Calculated properties

trigonal C2 Sn1 Ti3 (P-3m1); DFT (PBEsol); phonon contribution to the resistivity at T = 300 K along the best-conducting axis: 13.69 μΩ-cm; electrical resistivity anisotropy ratio (max/min): 1.96; electron-phonon resistivity at 77 K in the Ziman approximation: 1.63 μΩ-cm; phonon-limited temperature coefficient of resistivity α (300 K): 0.43 % per K; Drude scattering time τ at 300 K: 17.4 fs; Drude plasma frequency ω_p from PBEsol: 4.15 eV
Ti6C (R-3m); DFT (PBEsol); phonon contribution to the resistivity at T = 300 K along the best-conducting axis: 46.53 μΩ-cm; electrical resistivity anisotropy ratio (max/min): 3.68; electron-phonon resistivity at 77 K in the Ziman approximation: 9.59 μΩ-cm; phonon-limited temperature coefficient of resistivity α (300 K): 0.37 % per K; Drude scattering time τ at 300 K: 7.6 fs; Drude plasma frequency ω_p from PBEsol: 3.24 eV
orthorhombic Ga3 Ni2 Pt1 (Cmmm); DFT (PBEsol); phonon contribution to the resistivity at T = 300 K along the best-conducting axis: 3.31 μΩ-cm; electrical resistivity anisotropy ratio (max/min): 10.07; 300 K nanowire resistivity for a square cross section 8 nm on a side: 7.2 μΩ-cm
hexagonal Al1 B2 Hf2 (P-6m2); DFT (PBEsol); phonon contribution to the resistivity at T = 300 K along the best-conducting axis: 14.56 μΩ-cm; electrical resistivity anisotropy ratio (max/min): 3.14; 300 K nanowire resistivity for a square cross section 8 nm on a side: 26.7 μΩ-cm
NbNi3 (P63/mmc); DFT (PBEsol); phonon contribution to the resistivity at T = 300 K along the best-conducting axis: 22.86 μΩ-cm; electrical resistivity anisotropy ratio (max/min): 1.38; electron-phonon resistivity at 77 K in the Ziman approximation: 3.02 μΩ-cm; phonon-limited temperature coefficient of resistivity α (300 K): 0.38 % per K; Drude scattering time τ at 300 K: 16.3 fs; Drude plasma frequency ω_p from PBEsol: 3.45 eV
FeSi-type AuBe; DFT (PBEsol); phonon contribution to the resistivity at T = 300 K along the best-conducting axis: 22.90 μΩ-cm; electrical resistivity anisotropy ratio (max/min): 1.00; electron-phonon resistivity at 77 K in the Ziman approximation: 2.97 μΩ-cm; phonon-limited temperature coefficient of resistivity α (300 K): 0.40 % per K; Drude scattering time τ at 300 K: 8.5 fs; Drude plasma frequency ω_p from PBEsol: 5.00 eV
hexagonal B4 Ti3 Zn1 (P-6m2); DFT (PBEsol); phonon contribution to the resistivity at T = 300 K along the best-conducting axis: 18.66 μΩ-cm; electrical resistivity anisotropy ratio (max/min): 6.65; electron-phonon resistivity at 77 K in the Ziman approximation: 4.37 μΩ-cm; phonon-limited temperature coefficient of resistivity α (300 K): 0.38 % per K; Drude scattering time τ at 300 K: 13.1 fs; Drude plasma frequency ω_p from PBEsol: 3.79 eV
Cu4Se3S (P-43m); DFT (PBEsol); phonon contribution to the resistivity at T = 300 K along the best-conducting axis: 26.85 μΩ-cm; electrical resistivity anisotropy ratio (max/min): 1.00; electron-phonon resistivity at 77 K in the Ziman approximation: 5.27 μΩ-cm; phonon-limited temperature coefficient of resistivity α (300 K): 0.35 % per K; Drude scattering time τ at 300 K: 7.1 fs; Drude plasma frequency ω_p from PBEsol: 5.07 eV
tetragonal Be2 K1 Sb2 (I4/mmm); DFT (PBEsol); phonon contribution to the resistivity at T = 300 K along the best-conducting axis: 22.03 μΩ-cm; electrical resistivity anisotropy ratio (max/min): 253.60; electron-phonon resistivity at 77 K in the Ziman approximation: 6.65 μΩ-cm; phonon-limited temperature coefficient of resistivity α (300 K): 0.36 % per K; Drude scattering time τ at 300 K: 6.9 fs; Drude plasma frequency ω_p from PBEsol: 4.65 eV
LuCoIn5 (P4/mmm); DFT (PBEsol); phonon contribution to the resistivity at T = 300 K along the best-conducting axis: 11.74 μΩ-cm; electrical resistivity anisotropy ratio (max/min): 1.72; electron-phonon resistivity at 77 K in the Ziman approximation: 2.61 μΩ-cm; phonon-limited temperature coefficient of resistivity α (300 K): 0.35 % per K; Drude scattering time τ at 300 K: 17.5 fs; Drude plasma frequency ω_p from PBEsol: 4.53 eV
tetragonal Ni1 Pd1 Zn2 (I4/mmm); DFT (PBEsol); phonon contribution to the resistivity at T = 300 K along the best-conducting axis: 2.50 μΩ-cm; electrical resistivity anisotropy ratio (max/min): 1.98; electron-phonon resistivity at 77 K in the Ziman approximation: 0.63 μΩ-cm; phonon-limited temperature coefficient of resistivity α (300 K): 0.356 % per K; Drude scattering time τ at 300 K: 28.8 fs; Drude plasma frequency ω_p from PBEsol: 6.74 eV
tetragonal hafnium diantimonide (I4/mcm); DFT (PBEsol); phonon contribution to the resistivity at T = 300 K along the best-conducting axis: 53.82 μΩ-cm; electrical resistivity anisotropy ratio (max/min): 1.15; electron-phonon resistivity at 77 K in the Ziman approximation: 11.23 μΩ-cm; phonon-limited temperature coefficient of resistivity α (300 K): 0.35 % per K; Drude scattering time τ at 300 K: 29.8 fs; Drude plasma frequency ω_p from PBEsol: 1.67 eV
ScTaC2 (R-3m); DFT (PBEsol); phonon contribution to the resistivity at T = 300 K along the best-conducting axis: 15.60 μΩ-cm; electrical resistivity anisotropy ratio (max/min): 1.05; electron-phonon resistivity at 77 K in the Ziman approximation: 1.31 μΩ-cm; phonon-limited temperature coefficient of resistivity α (300 K): 0.50 % per K; Drude scattering time τ at 300 K: 23.5 fs; Drude plasma frequency ω_p from PBEsol: 3.63 eV
hexagonal yttrium monotelluride (P63/mmc); DFT (r2SCAN); phonon contribution to the resistivity at T = 300 K along the best-conducting axis: 32.47 μΩ-cm; electrical resistivity anisotropy ratio (max/min): 1.71; phonon-limited resistivity at 77 K from the Ziman formula (r2SCAN): 8.85 μΩ-cm; r2SCAN phonon-limited TCR at 300 K: 0.35 % per K; τ_Drude (300 K, r2SCAN): 9.2 fs; r2SCAN plasma frequency: 3.43 eV
tetragonal Al5 Co1 Lu1 (P4/mmm); DFT (PBEsol); phonon contribution to the resistivity at T = 300 K along the best-conducting axis: 7.76 μΩ-cm; electrical resistivity anisotropy ratio (max/min): 2.55; electron-phonon resistivity at 77 K in the Ziman approximation: 1.05 μΩ-cm; phonon-limited temperature coefficient of resistivity α (300 K): 0.39 % per K; Drude scattering time τ at 300 K: 23.2 fs; Drude plasma frequency ω_p from PBEsol: 4.66 eV
TiSiTe (P4/nmm); DFT (r2SCAN); phonon contribution to the resistivity at T = 300 K along the best-conducting axis: 12.02 μΩ-cm; electrical resistivity anisotropy ratio (max/min): 15.71; phonon-limited resistivity at 77 K from the Ziman formula (r2SCAN): 1.76 μΩ-cm; r2SCAN phonon-limited TCR at 300 K: 0.41 % per K; τ_Drude (300 K, r2SCAN): 25.9 fs; r2SCAN plasma frequency: 3.29 eV